r2SCAN+rVV10 run on a 2-atom Fe cluster on bare C54-TiSi2(001), lowest form found, including any reaction with the surface (remark: may include a change of the surface itself; it reacts with the surface, and a lower structure may well be missing; the thin slab distorts; the surface is metastable, as it has a lower form) finished: shortest intracluster Fe–Fe distance = 2.30 Å, min. distance to a surface silicon atom = 2.20 Å, cluster net charge from Bader analysis = -1.08 e, ms of the cluster (Hirshfeld, net) = 4.0 μ_B, cluster adhesion energy referenced to the unrelaxed gas-phase cluster in its supported shape (positive means bound) = 8.05 eV
PBE0-D3(BJ)/SMD//B3LYP-D4 run on Ga silicate Ga-O scission by HF with H3O⁺ (aqueous, cluster model Ga(OH)2(H2O)-OSi(OH)3), 3 more waters included explicitly, 1 mol dm⁻³ etchant with its components already associated, metal first takes up the new ligand (remark: this method missed its lab check; the change with temperature is unreliable; the metal has fewer neighbors than in many solids, so may react far more easily than its film; the metal may hold too few waters; ωB97M-V's barriers on metals are below measured ones; forms with a further bridge, which can be much lower, were left out) finished: log10 of the per-bond transition state theory rate in s⁻¹ at 80 °C with 1 M preformed etchant complex = 6.5
RPBE//rev-vdW-DF2 run on *HCHO → *CH2 + *O on PF3*-precovered Ir(111), 2.9 PF3* nm⁻², surface cell area 1.03 nm² finished: forward barrier Ea,fwd, referenced to the adsorbed reactant = 1.09 eV, TS energy shift, covered minus clean surface, gas-referenced = 0.14 eV
B3LYP-D4/C-PCM run on the first intermediate in the aqueous cleavage of the Si-H bond of SiH(CH3)2-H (a cluster model of hydrogen-rich SiC or SiCO) by F⁻, 3 further explicit waters, etchant at 1 mol/L, associative path; at this point: adduct (remark: a structure keeps a stray imaginary mode) finished: Si-H bond distance (bond to the leaving group) = 1.558 Å, new Si–F bond length = 2.183 Å, ∠(new ligand–central atom–leaving group) = 171 deg